Calculated properties

| Formula | Case | Functional | Remark | mh* (harmonic average over directions) [m0] |
|---|---|---|---|---|
| low quartz (silica) | +1.5% equibiaxial strain in (11-20), other strain components zero | PBE+D3(BJ) | doubtful | 3.261 |